First-principles data

| Formula | Symmetry | Method | Magnetic moment per atom [μ_B/atom] |
|---|---|---|---|
| RbScF4 | Ima2 | r2SCAN | 0.00 |
| NaYZn(SO4)3 | R3c | r2SCAN | 0.00 |
| WNiB | C2/m | r2SCAN | 0.00 |
| Li2BaHfS4 | I-42m | r²SCAN+rVV10 | 0.00 |
| AsTe3 | R-3 | r²SCAN+rVV10 | 0.00 |
| Cu2WO4 | I41/amd | r²SCAN+U+rVV10 | 0.00 |
| Ni2ZrSb | Fm-3m | r2SCAN | 0.00 |
| Nb3Al2C2 | P63/mmc | r2SCAN | 0.00 |
| Ta3Pd6Hg2 | Immm | r²SCAN+rVV10 | 0.00 |
| Y2MgPdO6 | P21/c | r2SCAN | 0.00 |
| CsAg | Pm-3m | r²SCAN+rVV10 | 0.00 |
| KSc2AsS2 | P63/mmc | r²SCAN+rVV10 | 0.00 |